{"compound": "C3H5N5", "space_group": "P2_1/c", "system": "under 2 GPa", "method": "r²SCAN+D3(BJ)", "lattice constant a [Å]": 6.817, "lattice constant b [Å]": 6.649, "lattice constant c [Å]": 9.410, "density [g/cm³]": 1.807, "mean distance to the nearest neighbour [Å]": 1.165, "shortest distance from H to its first shell of neighbours [Å]": 1.026}
{"compound": "1T-titanium ditelluride", "experiment": "a = 3.764 Å (CdI2 type, X-ray diffraction), density 6.24 g/cm³", "method": "r²SCAN+D3(BJ)", "lattice constant a [Å]": 3.777, "lattice constant c [Å]": 6.559, "density [g/cm³]": 6.212, "mean distance to the nearest neighbour [Å]": 2.761, "shortest distance from Ti to its first shell of neighbours [Å]": 2.761, "longest distance from Ti to its first shell of neighbours [Å]": 2.761}
{"compound": "tungsten disulfide", "space_group": "P-6m2", "system": "under 1.5 GPa", "experiment": "WS2 (phase not stated) at ambient pressure: density 7.5 g/cm³ (hexagonal)", "method": "HSE06+D3", "lattice constant a [Å]": 3.130, "lattice constant c [Å]": 6.608, "density [g/cm³]": 7.345, "mean distance to the nearest neighbour [Å]": 2.387, "shortest distance from W to its first shell of neighbours [Å]": 2.387, "longest distance from W to its first shell of neighbours [Å]": 2.387}
{"compound": "silver aluminum sulfide", "space_group": "Pna2_1", "experiment": "AgAlS2 (chalcopyrite, I-42d): density 3.94 g/cm³", "method": "HSE06 hybrid DFT", "lattice constant a [Å]": 6.627, "lattice constant b [Å]": 8.033, "lattice constant c [Å]": 6.459, "density [g/cm³]": 3.844, "mean distance to the nearest neighbour [Å]": 2.329}
{"compound": "intermetallic W2Mo5Co", "space_group": "Pmmm", "method": "r2SCAN meta-GGA", "lattice constant a [Å]": 3.159, "lattice constant b [Å]": 4.393, "lattice constant c [Å]": 8.764, "density [g/cm³]": 12.37, "mean distance to the nearest neighbour [Å]": 2.673}
{"compound": "C2H4N4", "space_group": "Cc", "method": "rVV10", "lattice constant a [Å]": 4.555, "lattice constant b [Å]": 12.57, "lattice constant c [Å]": 7.018, "density [g/cm³]": 1.453, "mean distance to the nearest neighbour [Å]": 1.179, "β of the conventional cell [°]": 106.9}
{"compound": "lanthanum tantalate", "space_group": "I4_1/a", "method": "r2SCAN meta-GGA", "lattice constant a [Å]": 5.410, "lattice constant c [Å]": 11.59, "density [g/cm³]": 7.516, "mean distance to the nearest neighbour [Å]": 1.981, "shortest distance from La to its first shell of neighbours [Å]": 2.505, "longest distance from La to its first shell of neighbours [Å]": 2.508}
{"compound": "intermetallic NbNi", "space_group": "Pmma", "system": "uniaxial [001] strain of +1.2%", "method": "r2SCAN meta-GGA", "lattice constant a [Å]": 4.351, "lattice constant b [Å]": 2.688, "lattice constant c [Å]": 4.821, "density [g/cm³]": 8.929, "mean distance to the nearest neighbour [Å]": 2.632, "shortest distance from Ni to its first shell of neighbours [Å]": 2.632}
{"compound": "HfZrTi2Si8", "space_group": "Pm", "system": "-0.8% biaxial strain in the (100) plane", "method": "r2SCAN meta-GGA", "lattice constant a [Å]": 7.249, "lattice constant b [Å]": 3.580, "lattice constant c [Å]": 7.264, "density [g/cm³]": 5.361, "mean distance to the nearest neighbour [Å]": 2.516, "shortest distance from Zr to its first shell of neighbours [Å]": 2.681}
{"compound": "HfZr2PdNi3Sb4", "space_group": "Pm", "system": "biaxial ε_∥ = +0.8%, (001) plane", "method": "r2SCAN meta-GGA", "lattice constant a [Å]": 6.853, "lattice constant b [Å]": 4.228, "lattice constant c [Å]": 7.417, "density [g/cm³]": 8.744, "mean distance to the nearest neighbour [Å]": 2.596, "shortest distance from Hf to its first shell of neighbours [Å]": 2.689}
{"compound": "NbW", "space_group": "Amm2", "system": "-1.6% uniaxial strain along [001]", "method": "r2SCAN meta-GGA", "lattice constant a [Å]": 3.224, "lattice constant b [Å]": 4.615, "lattice constant c [Å]": 13.52, "density [g/cm³]": 13.71, "mean distance to the nearest neighbour [Å]": 2.737, "shortest distance from Nb to its first shell of neighbours [Å]": 2.733}
{"compound": "intermetallic WRhCoCu", "space_group": "F-43m", "method": "DFT (PBEsol)", "lattice constant a [Å]": 5.887, "density [g/cm³]": 13.32, "mean distance to the nearest neighbour [Å]": 2.549}
{"compound": "Pb3Ti2O5F4", "space_group": "I4/mmm", "system": "under 4 GPa", "method": "r2SCAN meta-GGA", "lattice constant a [Å]": 3.883, "lattice constant c [Å]": 23.16, "density [g/cm³]": 8.305, "mean distance to the nearest neighbour [Å]": 2.150, "shortest distance from O to its first shell of neighbours [Å]": 1.922, "longest distance from O to its first shell of neighbours [Å]": 1.942}
{"compound": "ZnSiO3", "space_group": "Ibam", "system": "-1% uniaxial strain along [001]", "experiment": "unstrained ZnSiO3 (ilmenite, R-3): density 5.253 g/cm³ (X-ray density, powder X-ray diffraction)", "method": "r2SCAN meta-GGA", "lattice constant a [Å]": 9.375, "lattice constant b [Å]": 10.96, "lattice constant c [Å]": 5.420, "density [g/cm³]": 3.373, "mean distance to the nearest neighbour [Å]": 1.681, "shortest distance from Si to its first shell of neighbours [Å]": 1.617}
{"compound": "intermetallic Mn4Co8SnPb3", "space_group": "Pm-3m", "method": "DFT (PBEsol)", "lattice constant a [Å]": 5.980, "density [g/cm³]": 11.12, "mean distance to the nearest neighbour [Å]": 2.571, "shortest distance from Co to its first shell of neighbours [Å]": 2.552, "longest distance from Co to its first shell of neighbours [Å]": 3.034}
{"compound": "intermetallic Fe3Pt", "space_group": "P2/m", "method": "DFT (PBEsol)", "lattice constant a [Å]": 2.583, "lattice constant b [Å]": 4.041, "lattice constant c [Å]": 4.951, "density [g/cm³]": 11.92, "mean distance to the nearest neighbour [Å]": 2.478, "β of the conventional cell [°]": 102.2}